First-principles data

* LuH2 (lutetium dihydride), (111)-oriented film, ~14 Å thick, outermost H replaced by I: DFT (PBEsol) average DOS within approximately ±0.2 eV of the Fermi level 0.151 states/eV per atom
* (11-20)-oriented PtAu surface (space group No. 166), 5.6 Å thick: SevenNet-0 (machine-learned potential) E_surf 1.42 J/m²
* InGa3AlBP6 (space group No. 1): r2SCAN+D3(BJ)-ATM orientationally averaged effective hole mass (harmonic average) 0.274 m_e
* ordered Hf0.5Zr0.5Se2 (space group No. 12), 2D slab, 2-layer: HSE06 hybrid DFT computed minimum direct energy gap 0.985 eV